Calculations on Co4Al3Si in Im-3m with DFT (LDA) yield a density of states within about 0.4 eV of the Fermi level of 0.610 states/eV per atom, a spin polarisation near the Fermi level of 10.95 % and a largest spin moment on one atom of 0.226 μB.

Calculations on TiRuNi2 in P4/mmm with DFT-r2SCAN yield a volume of 12.3 Å³ per atom.